First-principles data

InI3, 2D form by PBE -> lattice constant a 7.456 Å, mean distance to the nearest neighbour 2.962 Å, height between the outermost atoms 3.439 Å
ScZnInO4 (R3m), under biaxial strain of +2% in the (0001) plane by PBEsol -> lattice constant a 3.469 Å, lattice constant c 25.96 Å, density 5.327 g/cm³, mean distance to the nearest neighbour 2.044 Å, shortest distance from Zn to its first shell of neighbours 1.969 Å, longest distance from Zn to its first shell of neighbours 2.059 Å
K2Co4Zn2O7 (P42/mnm) by PBE+U -> lattice constant a 10.94 Å, lattice constant c 3.387 Å
PtSe2, sheet by PBE -> lattice constant a 3.743 Å, mean distance to the nearest neighbour 2.527 Å, height between the outermost atoms 2.619 Å